Simulation summary

BPSG with an atomic ratio B:P:Si = 3:2:14 (modeled as Si28B6P4O75), reaction Si-O + HBr → Si-Br + H-O of one molecule with one Si-O bond, single 1.62 Å bond picked for low TS energy, attacked Si 4-fold coordinated by O, leaving O 2-fold coordinated by Si, bond angle at that O 137°; r²SCAN+rVV10 (remark: the glass is a bond-switching model; rough, as the saddle's unstable mode wasn't resolved); zero-point energy (ZPE) contribution to the transition state energy, referenced to the isolated molecule and the empty glass: 0.14 eV